Computed values

UCa2Rb2Se6 (C2/m) by r2SCAN+rVV10 => U–Se nearest-neighbor distance 2.70 Å, Ca–Se nearest-neighbor distance 2.94 Å, Rb–Se nearest-neighbor distance 3.41 Å
ThY2Ce3S6 (C2/m) by r2SCAN meta-GGA => Y–S nearest-neighbor distance 2.74 Å, Ce–S nearest-neighbor distance 2.85 Å, Th–S nearest-neighbor distance 2.85 Å
AlAuCu2 (I4/mmm) by r2SCAN meta-GGA => Au–Al nearest-neighbor distance 2.63 Å, NN Cu–Cu separation 2.63 Å
Zn2PdHf3 (P4mm) by r2SCAN meta-GGA => Pd–Zn nearest-neighbor distance 2.72 Å, Hf–Pd nearest-neighbor distance 2.80 Å, Hf–Zn nearest-neighbor distance 2.86 Å
PuNpCa2P4 (P2/m) by r2SCAN meta-GGA => Np–P nearest-neighbor distance 2.79 Å, Pu–P nearest-neighbor distance 2.80 Å, Ca–P nearest-neighbor distance 2.96 Å
Co2MnTi3(PO4)6 (P1) by r2SCAN+U => P–O nearest-neighbor distance 1.48 Å, Ti–O nearest-neighbor distance 1.86 Å, Mn–O nearest-neighbor distance 2.03 Å, Co–O nearest-neighbor distance 2.11 Å
Pb2K2TeSe2 (C2/m) by r2SCAN+rVV10 => Pb–Se nearest-neighbor distance 2.78 Å, Pb–Te nearest-neighbor distance 3.14 Å, K–Te nearest-neighbor distance 3.41 Å
Al2La4O9 (P21/c) by r2SCAN meta-GGA => Al–O nearest-neighbor distance 1.74 Å, La–O nearest-neighbor distance 2.34 Å
C8H20Cl4CuN2O4 (P21/c) by r2SCAN+rVV10 => H–O nearest-neighbor distance 1.02 Å, N–H nearest-neighbor distance 1.03 Å, H–C nearest-neighbor distance 1.09 Å, C–O nearest-neighbor distance 1.23 Å, H–Cl nearest-neighbor distance 2.14 Å, Cu–Cl nearest-neighbor distance 2.29 Å
UReB4 (Cmmm) by r2SCAN meta-GGA => NN B–B separation 1.74 Å, Re–B nearest-neighbor distance 2.29 Å, U–B nearest-neighbor distance 2.65 Å
SrMgUO5 (C2/c) by r2SCAN meta-GGA => Mg–O nearest-neighbor distance 1.96 Å, U–O nearest-neighbor distance 2.02 Å, Sr–O nearest-neighbor distance 2.46 Å
AgNi4La2P3 (P-4m2) by r2SCAN meta-GGA => Ni–P nearest-neighbor distance 2.26 Å, Ni–Ag nearest-neighbor distance 2.44 Å, La–Ni nearest-neighbor distance 3.07 Å